Computed values

Li3Mn2P3O12 (P21/c) | r²SCAN+U (remark: the magnetic order is undecided) | largest atomic moment: 3.36 μB | magnetisation: 0.00 T | lead of parallel spins over the best other order: 0.0 meV per magnetic atom
FeCs3S3 (P-62m) | DFT-r2SCAN | largest atomic moment: 3.52 μB | magnetisation: 0.00 T | lead of parallel spins over the best other order: -6 meV per magnetic atom
NiKO2 (C2/m) | r²SCAN+U (remark: the magnetic order is undecided) | largest atomic moment: 0.83 μB | magnetisation: 0.17 T | lead of parallel spins over the best other order: -0.2 meV per magnetic atom
FeO2 (Pbca) | r²SCAN+U (remark: the magnetic order is undecided) | largest atomic moment: 3.38 μB | magnetisation: 0.00 T | size of the spin polarisation at Fermi level: 0.0 %
WRb2Cl6 (Fm-3m) | DFT-PBE | largest atomic moment: 1.16 μB | magnetisation: 0.09 T | size of the spin polarisation at Fermi level: 100 % | lead of parallel spins over the best other order: 28 meV per magnetic atom
FeCrO4H2 (Pm) | r²SCAN+U | largest atomic moment: 3.94 μB | magnetisation: 0.36 T | lead of parallel spins over the best other order: -88 meV per magnetic atom
MnSbSe2I (C2/m) | r²SCAN+rVV10 | largest atomic moment: 4.43 μB | magnetisation: 0.00 T | lead of parallel spins over the best other order: -23 meV per magnetic atom
Eu3PbTe4 (Pmmm) | r²SCAN+rVV10 (remark: the magnetic order is undecided) | largest atomic moment: 6.91 μB | magnetisation: 0.88 T | size of the spin polarisation at Fermi level: 100 % | lead of parallel spins over the best other order: 1 meV per magnetic atom